- monoclinic Na5RuO4 in C2/m: HSE06 average distance d_avg from Na to the 4 nearest atoms 2.323 angstrom